Formula, Case, Functional, Result
the gas-phase ligand exchange Ir(CH2CHCH2)(CO)3 + AlCl3 → IrCl(CO)3 + Al(CH2CHCH2)Cl2, -, ωB97X-D3(BJ), "r_Ir–Cl (new bond in product 1) 2.33 Å; Mayer bond order of the new Ir-Cl bond in the first product 0.75; Hirshfeld partial charge on the Ir atom of the first product 0.00 e; length of the newly formed Al–C bond in the second product 1.94 Å; Al–C Mayer bond order in the second product (new bond) 1.52; q(Al) (Hirshfeld, second product) 0.48 e"
gas-phase ligand-exchange reaction IrF₆ + BCl₃ → IrClF₅ + BCl₂F, -, ωB97X-D3(BJ), "r_Ir–Cl (new bond in product 1) 2.19 Å; Mayer bond order of the new Ir-Cl bond in the first product 1.17; Hirshfeld partial charge on the Ir atom of the first product 0.78 e; length of the newly formed B–F bond in the second product 1.32 Å; B–F Mayer bond order in the second product (new bond) 1.27; q(B) (Hirshfeld, second product) 0.25 e"
prereactive complex in the gas-phase abstraction reaction of IrCl₃ with SiH₃ forming IrCl₂ and SiH₃Cl, total spin 3/2, ωB97X-D3(BJ), length of the Ir–Cl bond that is cleaved in the reaction 2.31 Å; Mayer bond order of the Ir–Cl bond broken in the reaction 0.86; Si–Cl separation for the bond created by the reaction 3.24 Å; Mayer bond order for the silicon–chlorine bond established in the course of the reaction 0.09
the gas-phase ligand exchange Ir(acac)(CO)2 + BCl3 → IrCl(CO)2 + BCl2OC(CH3)(CHC(CH3)(O)), acac: acetylacetonate, ωB97X-D3(BJ), "r_Ir–Cl (new bond in product 1) 2.23 Å; Mayer bond order of the new Ir-Cl bond in the first product 0.98; Hirshfeld partial charge on the Ir atom of the first product 0.11 e; length of the newly formed B–O bond in the second product 1.50 Å; B–O Mayer bond order in the second product (new bond) 1.82; q(B) (Hirshfeld, second product) 0.14 e"
gaseous IrClBr3⁺, "singlet, cation of: tribromochloroiridium", ωB97X-D3(BJ), distance between Ir and Cl 2.144 Å; Ir–Br interatomic distance (central atom to ligand) 2.280 Å; smallest angle subtended at iridium by two bonded bromine atoms 106 deg; largest bromine–iridium–bromine bond angle 107 deg; ∠Br–Ir–Cl 112 deg
gas-phase ligand exchange Ir(MeCp)(chd) + AlCl3 → Ir(chd)Cl + Al(MeCp)Cl2, "chd: 1,3-cyclohexadiene", ωB97X-D3(BJ), "r_Ir–Cl (new bond in product 1) 2.24 Å; Mayer bond order of the new Ir-Cl bond in the first product 0.96; Hirshfeld partial charge on the Ir atom of the first product 0.15 e; length of the newly formed Al–C bond in the second product 2.19 Å; Al–C Mayer bond order in the second product (new bond) 2.15; q(Al) (Hirshfeld, second product) 0.46 e"
abstraction reaction IrCl(CO)₃ + H → Ir(CO)₃ + HCl in the gas phase, -, ωB97X-D3(BJ), length of the first reactant's iridium–chlorine bond undergoing reaction 2.33 Å; Ir–Cl Mayer bond order in the first reactant (reacting bond) 0.75; atomic charge of Ir in the first reactant from Hirshfeld population analysis 0.00 e
gaseous IrCl(cod), "cod: 1,5-cyclooctadiene", PBE0-D3(BJ), r(Ir-Cl) between the central atom and the ligand 2.269 Å; shortest center-to-ligand Ir-C distance 2.041 Å; longest Ir–C coordination distance at the Ir center 2.104 Å; partial charge on the central Ir from IAO population analysis 0.63 e; net atomic charge of the central iridium atom by Bader partitioning 0.57 e
gaseous IrCl4⁻, "triplet, anion of: iridium tetrachloride", ωB97X-D3(BJ), Ir–Cl interatomic distance (central atom to ligand) 2.272 Å; smallest angle subtended at iridium by two bonded chlorine atoms 90 deg; largest chlorine–iridium–chlorine bond angle 180 deg
the transition state of the gas-phase silylation IrCl3 + SiH4 → Ir(SiH3)Cl2 + HCl, "triplet path, step 2 of 2", ωB97X-D3(BJ), length of the Ir–Cl bond that is cleaved in the reaction 2.44 Å; Mayer bond order of the Ir–Cl bond broken in the reaction 0.65; length of the H–Si bond that is cleaved in the reaction 2.40 Å; Mayer bond order of the H–Si bond broken in the reaction 0.09; Ir–Si separation for the bond created by the reaction 2.34 Å; Mayer bond order for the iridium–silicon bond established in the course of the reaction 0.96
product complex (PC) for the ligand exchange IrCl₃(g) + Al(CH₃)₃(g) → Ir(CH₃)Cl₂(g) + Al(CH₃)₂Cl(g), total spin 1, ωB97X-D3(BJ), length of the Ir–Cl bond that is cleaved in the reaction 2.66 Å; Mayer bond order of the Ir–Cl bond broken in the reaction 0.22; length of the Al–C bond that is cleaved in the reaction 4.02 Å; Mayer bond order of the Al–C bond broken in the reaction 0.00; Ir–C separation for the bond created by the reaction 2.03 Å; Mayer bond order for the iridium–carbon bond established in the course of the reaction 1.05
"gas-phase transition structure for abstraction by H from IrCl₃, forming IrCl₂ and HCl", quartet path, ωB97X-D3(BJ), r_Ir–Cl (breaking bond) 2.42 Å; Mayer bond index of the breaking Ir···Cl bond 0.68; interatomic distance R(H-Cl) of the incipient bond 1.69 Å; H–Cl Mayer bond order (forming bond) 0.36